Computed values

r2SCAN gives a (11-20)-oriented hexagonal UTi surface (P6/mmm) a surface formation energy of 2.02 J m⁻². r2SCAN predicts that the (010) surface of Hf2TaC2N (Immm) has a surface formation energy of 1.69 J m⁻². r2SCAN gives a (150)-oriented orthorhombic ThMnSi2 surface (Cmcm) a surface formation energy of 1.27 J m⁻². r2SCAN predicts that a (001)-oriented tetragonal FePt2Cu surface (P4/mmm) has a surface formation energy of 1.83 J m⁻².